{"compound": "single Cl atom adsorbed on the bcc W(110) surface in each periodic cell", "system": "surface cell area 114 Å²", "method": "r2SCAN meta-GGA", "average interfacial W-Cl bond length (added atoms to substrate) [Å]": 2.55}